Computed values

| Crystal | Symmetry | System | Theory | Remark | Result |
|---|---|---|---|---|---|
| SrCaS2O8 | No. 164 | N substitutional on O (1-fold site), 1/24 substitution | AM05 | doubtful: it includes the strain energy of another functional's geometry | substitution energy 4.87 eV |
| Y2TeS | No. 160 | (11-20) facet, 4.0-Å-thick slab | DFT-PBEsol | - | specific surface energy 0.95 J/m2 |